crystal, symmetry, case, theory, result
Sr2OPo, P4/nmm, +4.5% shear strain between [001] and [110], AM05, calculated smallest valence-to-conduction band gap at the same k-point 1.752 eV
AgCuIn4, P4/mmm, -, PBEsol, volume per atom 22 Å^3/atom
Cl6Fr2ScTl, "Fm-3m, cubic", -, PBE0-1/3, volume per atom 35 Å^3/atom
MoTaTiW, "F-43m, cubic", -, PET-OMAD-S (machine-learned potential), volume per atom 16 Å^3/atom